Calculated properties

* Hf₄NbCN₄ [Cm, #8]: HSE06 density of states within about 0.4 eV of the Fermi energy 0.284 states/eV per atom
* Y₂Ir₄GeSi₃ [P-4m2, #115], neutral vacant Ir site (site 2 of 3), 30-atom supercell, referenced to the pure elements: r²SCAN-L (remark: doubtful: it includes the strain energy of another functional's geometry) formation energy E_f 2.27 eV
* orthorhombic perovskite YbCrO₃, S-on-O substitution (5-fold site), sublattice concentration 1/24: TPSSh (remark: 4f levels left out; 4f moments left out) theoretical largest Eg near the Fermi energy 2.590 eV, theoretical E_LUMO − E_HOMO 2.590 eV, net spin magnetization integrated over the cell 24 μ_B, highest spin moment of any atom 2.797 μ_B
* CsCeS₂ [R-3m, #166], (11-20) facet, 4.2 Å thick film: PBEsol surface formation energy 0.49 J m-2